* ScGa3O6 [R3, rhombohedral]: DFT-LDA atomic volume 10 Å³/atom
* Ga2AlAs3 [P3m1], (11-20) surface, 8.1 Å film: DFT (PBE) electron affinity 4.0 eV